formula  case  functional  remark  result
gaseous Hf(NMe2)3(hmds)  hmds: bis(trimethylsilyl)amido  PBE0-D3(BJ)  -  d$_{min}$(Hf-N), central atom to ligand 2.026 angstrom; max. Hf-N bond length (central atom to ligand) 2.070 angstrom; IAO partial charge of the central Hf atom 1.38 e; q(Hf) of the central atom from Bader analysis 2.46 e
the aqueous cleavage of the Si-N bond of Si(NH2)(OH)2-N(SiH3)2 (a cluster model of silicon nitride) by acid hydrolysis with H3O⁺  3 further explicit waters, etchant at 1 mol/L, associative path  ωB97M-V/SMD//B3LYP-D4  this method missed its lab check  relative Gibbs energy of TS4 (Si-N bond breaking, 25 °C, separated reactants set to zero) -3.6 kJ mol⁻¹; ΔG$_{PC}$ relative to isolated reactants (T = 25 °C) -24.4 kJ mol⁻¹